| Crystal | Symmetry | System | Functional | Remark | Average lateral strain [%] |
|---|---|---|---|---|---|
| Ga4Te2SeS | #156 | -1.6% axial strain in the [11-20] direction | PBE+D3(BJ) | - | 0.396 |
| Cs2HF | #166 | +1.2% axial strain in the [0001] direction | DFT (PBE) | - | -0.331 |
| GeGa4Te7 | #164 | -3% axial strain in the [1-100] direction | rev-vdW-DF2 | - | 2.165 |
| VSn2S6 | #164 | -1.5% axial strain in the [0001] direction | rev-vdW-DF2 | - | 0.179 |
| ScCuS2 | #156 | -2.4% axial strain in the [0001] direction | DFT (PBEsol) | - | 0.681 |
| Sn4S3Se4Te | #156 | -1.5% axial strain in the [0001] direction | r2SCAN+D3(BJ) | - | 0.137 |
| In3GaSe4 | #156 | -2% axial strain in the [1-100] direction | PBE+D3(BJ) | - | 0.485 |
| Fe2CoNi | #119 | -1.2% axial strain in the [110] direction | DFT (PBEsol) | - | 0.349 |
| Ga2CS | #160 | -1% axial strain in the [0001] direction | DFT (PBEsol) | - | 0.148 |
| GeSiO4 | #150 | +1% axial strain in the [0001] direction | DFT (PBEsol) | - | -0.404 |
| PbSnSeTe | #123 | -1% axial strain in the [110] direction | DFT (PBEsol) | - | 0.041 |
| InGaN2 | #160 | +0.5% axial strain in the [0001] direction | DFT (PBEsol) | - | -0.120 |
| Sn2GeTe3 | #164 | +2.4% axial strain in the [1-100] direction | DFT-LDA | - | -0.845 |
| Si2CGe | R3m | +3% uniaxial strain along [0001] | DFT (PBE) | - | -1.300 |
| SrFeCO2 | #123 | +1.5% axial strain in the [001] direction | DFT (PBE) | - | -0.303 |
| R-phase bismuth ferrite | - | +2% axial strain in the [0001] direction | DFT (r2SCAN) | not the ground state | -0.252 |